DFT results

We ran optB88-vdW on MgLaPt4Al2 (space group R-3m) and found that its electronic density of states near the Fermi level (within about 0.4 eV) is 0.369 states/eV per atom.

When the (1 0 1) facet of Au2Sn (space group I4/mmm) (thickness t = 17.0 Å) is calculated with SOGGA, the work function is 4.20 eV.

We ran MACE-MPA-0 (machine-learned potential) on Ti4Mn4Co4Sn3Ge (space group P-43m) and found that its enthalpy of formation is -0.28 eV per atom.

When Au substituting for Cu in Ti4CuGaN2 (space group P-6m2) (substituted fraction x = 1/4) is calculated with HSE06 hybrid DFT, the substitution energy E_sub is -1.09 eV.

When the (10-10) surface of MgLa3Zn4 (space group R-3m) (4.4 Å film) is calculated with r2SCAN meta-GGA, the work function is 3.00 eV.

We ran r2SCAN meta-GGA on Si substituting for As in Al4N2PAs (space group P3m1) (substituted fraction x = 1/4) and found that its substitution energy E_sub is 1.53 eV.

When Si substituting for Al in La2FeAlO6 (space group C2/m) (substituted fraction x = 1/4) is calculated with r²SCAN+rVV10 (remark: not the ground state; doubtful: it includes the strain energy of another functional's geometry), the substitution energy E_sub is 1.10 eV.

We ran rVV10 on NbW3S3Se5 (space group Pm) and found that its electronic density of states near the Fermi level (within about 0.4 eV) is 0.282 states/eV per atom.

When a neutral Se vacancy defect (site 1 of 3) in Pt4S2Se3Te3 (space group Pm) (relative to the pure elements, supercell of 24 atoms) is calculated with PET-MAD-S 1.6 (machine-learned potential) (remark: doubtful: it relaxed to a cell whose proportions differ from the given one's by over 8%), the ΔE_f is 2.00 eV.

When Pt substituting for Ir (4-fold site) in La3Ir4P4 (space group Immm) (1 in 12) is calculated with DFT (PBEsol), the substitution energy E_sub is 0.17 eV.

When a (100) thin film of Fe2O3 (about 10 Å thick, with vanadium in place of the outermost iron) is calculated with r2SCAN meta-GGA, the calculated E_g is 0.17 eV.

We ran DFT (PBEsol) on the (100) surface of TiNi2Al5 (space group I4/mmm) (5.9 Å film) and found that its calculated E_g is 0.00 eV.